Simulation summary

Task: estimate the r2SCAN+rVV10 result for CsHg2Pb4 (Cmmm).
Answer: elongation of the Wulff shape 1.02, flatness of the minimum-surface-energy crystal shape 1.022, relative area of the most exposed facet family in the Wulff construction 27 %, average surface energy γ_avg of the Wulff particle 0.40 J m⁻², energy of formation of a 5 nm nanocrystal -0.028 eV per atom and Wulff shape sphericity Ψ 0.97

Task: estimate the DFT (r2SCAN) result for Y10Ge3Si3 (P-62m).
Answer: elongation of the Wulff shape 1, flatness of the minimum-surface-energy crystal shape 1.25, relative area of the most exposed facet family in the Wulff construction 32 %, average surface energy γ_avg of the Wulff particle 1.303 J m⁻², energy of formation of a 5 nm nanocrystal -0.604 eV per atom and Wulff shape sphericity Ψ 0.97

Task: estimate the DFT (r2SCAN) result for tetragonal Ti3Cu2 (#139).
Answer: elongation of the Wulff shape 1.04, flatness of the minimum-surface-energy crystal shape 1, relative area of the most exposed facet family in the Wulff construction 28 %, average surface energy γ_avg of the Wulff particle 2.011 J m⁻², energy of formation of a 5 nm nanocrystal 0.162 eV per atom and Wulff shape sphericity Ψ 0.95

Q: What does DFT (r2SCAN) give for Ta4Cr3 (P6/mmm)?
A: The elongation of the Wulff shape is 1, the flatness of the minimum-surface-energy crystal shape is 1.04, the average surface energy γ_avg of the Wulff particle is 2.83 J m⁻² and the energy of formation of a 5 nm nanocrystal is 0.403 eV per atom.

Task: estimate the r2SCAN+rVV10 result for tetragonal MnGaGe (#129).
Answer: elongation of the Wulff shape 1.08, flatness of the minimum-surface-energy crystal shape 1, average surface energy γ_avg of the Wulff particle 1.268 J m⁻², energy of formation of a 5 nm nanocrystal 0.021 eV per atom and Wulff shape sphericity Ψ 0.94

Task: estimate the r2SCAN+rVV10 result for defect chalcopyrite HgGa2Se4.
Answer: elongation of the Wulff shape 1.064, flatness of the minimum-surface-energy crystal shape 1, relative area of the most exposed facet family in the Wulff construction 48 %, average surface energy γ_avg of the Wulff particle 0.56 J m⁻², energy of formation of a 5 nm nanocrystal -0.483 eV per atom and Wulff shape sphericity Ψ 0.95

Task: estimate the DFT (r2SCAN) result for tetragonal Zr2Ru (#123).
Answer: elongation of the Wulff shape 1, flatness of the minimum-surface-energy crystal shape 1.13, relative area of the most exposed facet family in the Wulff construction 41 %, average surface energy γ_avg of the Wulff particle 1.893 J m⁻², energy of formation of a 5 nm nanocrystal -0.168 eV per atom and Wulff shape sphericity Ψ 0.94

Task: estimate the r2SCAN+rVV10 result for tetragonal KIn2Ga2 (#139).
Answer: elongation of the Wulff shape 1.18, flatness of the minimum-surface-energy crystal shape 1, relative area of the most exposed facet family in the Wulff construction 37 %, average surface energy γ_avg of the Wulff particle 0.70 J m⁻², energy of formation of a 5 nm nanocrystal -0.085 eV per atom and Wulff shape sphericity Ψ 0.96

Q: What does r2SCAN+rVV10 give for tetragonal ScIr2Ga7 (#139)?
A: The elongation of the Wulff shape is 1, the flatness of the minimum-surface-energy crystal shape is 1.03, the relative area of the most exposed facet family in the Wulff construction is 25 %, the average surface energy γ_avg of the Wulff particle is 1.40 J m⁻², the energy of formation of a 5 nm nanocrystal is -0.314 eV per atom and the Wulff shape sphericity Ψ is 0.97.

Q: What does r2SCAN+rVV10 give for Mg3BN3 (P63/mmc)?
A: The elongation of the Wulff shape is 1.987, the flatness of the minimum-surface-energy crystal shape is 1, the relative area of the most exposed facet family in the Wulff construction is 48 %, the average surface energy γ_avg of the Wulff particle is 1.52 J m⁻², the energy of formation of a 5 nm nanocrystal is -0.909 eV per atom and the Wulff shape sphericity Ψ is 0.90.

Q: What does DFT (r2SCAN) give for tetragonal PbSe2 (#140)?
A: The elongation of the Wulff shape is 1, the flatness of the minimum-surface-energy crystal shape is 1.25, the relative area of the most exposed facet family in the Wulff construction is 70 %, the average surface energy γ_avg of the Wulff particle is 0.25 J m⁻², the energy of formation of a 5 nm nanocrystal is -0.352 eV per atom and the Wulff shape sphericity Ψ is 0.91.

Q: What does r2SCAN+rVV10 give for orthorhombic Sr3Sb2O (#63)?
A: The elongation of the Wulff shape is 1.03, the flatness of the minimum-surface-energy crystal shape is 1.239, the relative area of the most exposed facet family in the Wulff construction is 24 %, the average surface energy γ_avg of the Wulff particle is 0.68 J m⁻², the energy of formation of a 5 nm nanocrystal is -1.561 eV per atom and the Wulff shape sphericity Ψ is 0.95.

Q: What does r2SCAN+rVV10 give for tetragonal LaGa6 (#125)?
A: The elongation of the Wulff shape is 1.27, the flatness of the minimum-surface-energy crystal shape is 1, the relative area of the most exposed facet family in the Wulff construction is 50 %, the average surface energy γ_avg of the Wulff particle is 0.98 J m⁻², the energy of formation of a 5 nm nanocrystal is -0.258 eV per atom and the Wulff shape sphericity Ψ is 0.95.

Q: What does DFT (r2SCAN) give for chernovite (YAsO4)?
A: The elongation of the Wulff shape is 1.72, the flatness of the minimum-surface-energy crystal shape is 1, the relative area of the most exposed facet family in the Wulff construction is 63 %, the average surface energy γ_avg of the Wulff particle is 0.87 J m⁻², the energy of formation of a 5 nm nanocrystal is -2.521 eV per atom and the Wulff shape sphericity Ψ is 0.84.

Q: What does DFT (r2SCAN) give for orthorhombic K2EuWO4(PO4) (#73)?
A: The elongation of the Wulff shape is 1.13, the flatness of the minimum-surface-energy crystal shape is 2, the relative area of the most exposed facet family in the Wulff construction is 48 %, the average surface energy γ_avg of the Wulff particle is 0.385 J m⁻², the energy of formation of a 5 nm nanocrystal is -2.612 eV per atom and the Wulff shape sphericity Ψ is 0.78.

Q: What does r2SCAN+rVV10 give for trigonal BaLaPd2Sb2 (#164)?
A: The elongation of the Wulff shape is 1, the flatness of the minimum-surface-energy crystal shape is 1.06, the average surface energy γ_avg of the Wulff particle is 0.969 J m⁻², the energy of formation of a 5 nm nanocrystal is -0.954 eV per atom and the Wulff shape sphericity Ψ is 0.96.

Q: What does r2SCAN+rVV10 give for α-Cd3P2?
A: The elongation of the Wulff shape is 1, the flatness of the minimum-surface-energy crystal shape is 1.02, the relative area of the most exposed facet family in the Wulff construction is 94 %, the average surface energy γ_avg of the Wulff particle is 0.54 J m⁻², the energy of formation of a 5 nm nanocrystal is -0.013 eV per atom and the Wulff shape sphericity Ψ is 0.87.

Task: estimate the DFT (r2SCAN) result for ScNiBN (P4/nmm).
Answer: elongation of the Wulff shape 1, flatness of the minimum-surface-energy crystal shape 1.1, average surface energy γ_avg of the Wulff particle 1.68 J m⁻², energy of formation of a 5 nm nanocrystal -1.079 eV per atom and Wulff shape sphericity Ψ 0.89

Q: What does r2SCAN+rVV10 give for orthorhombic PbGa2Te4 (#66)?
A: The elongation of the Wulff shape is 1.79, the flatness of the minimum-surface-energy crystal shape is 1.1, the relative area of the most exposed facet family in the Wulff construction is 30 %, the average surface energy γ_avg of the Wulff particle is 0.34 J m⁻², the energy of formation of a 5 nm nanocrystal is -0.310 eV per atom and the Wulff shape sphericity Ψ is 0.91.

Task: estimate the DFT (r2SCAN) result for Co4Ir5 (Immm).
Answer: elongation of the Wulff shape 1.09, flatness of the minimum-surface-energy crystal shape 1, average surface energy γ_avg of the Wulff particle 2.261 J m⁻², energy of formation of a 5 nm nanocrystal 0.311 eV per atom and Wulff shape sphericity Ψ 0.91

Q: What does DFT (r2SCAN) give for hexagonal Sc4AlN3 (#194)?
A: The elongation of the Wulff shape is 1.37, the flatness of the minimum-surface-energy crystal shape is 1, the relative area of the most exposed facet family in the Wulff construction is 57 %, the average surface energy γ_avg of the Wulff particle is 1.65 J m⁻², the energy of formation of a 5 nm nanocrystal is -1.545 eV per atom and the Wulff shape sphericity Ψ is 0.91.

Q: What does DFT (r2SCAN) give for orthorhombic Y4NiRh3 (#47)?
A: The elongation of the Wulff shape is 1, the flatness of the minimum-surface-energy crystal shape is 1.007, the average surface energy γ_avg of the Wulff particle is 1.33 J m⁻², the energy of formation of a 5 nm nanocrystal is -0.523 eV per atom and the Wulff shape sphericity Ψ is 0.95.

Task: estimate the r2SCAN+rVV10 result for Y3BiTe2 (Immm).
Answer: elongation of the Wulff shape 1.02, flatness of the minimum-surface-energy crystal shape 1.007, average surface energy γ_avg of the Wulff particle 0.58 J m⁻², energy of formation of a 5 nm nanocrystal -1.268 eV per atom and Wulff shape sphericity Ψ 0.81

Task: estimate the r2SCAN+rVV10 result for orthorhombic RbYMnTe3 (#63).
Answer: elongation of the Wulff shape 1.074, flatness of the minimum-surface-energy crystal shape 1.66, relative area of the most exposed facet family in the Wulff construction 35 %, average surface energy γ_avg of the Wulff particle 0.42 J m⁻², energy of formation of a 5 nm nanocrystal -1.188 eV per atom and Wulff shape sphericity Ψ 0.87